First-principles data

RbNaMg2Bi2 (P4mm, no. 99) by GAM => G_VRH 6.02 GPa, VRH Young's modulus 15.82 GPa, single-crystal elastic constant C11 38.56 GPa, single-crystal elastic constant C12 5.70 GPa, single-crystal elastic constant C13 6.74 GPa, single-crystal elastic constant C33 18.69 GPa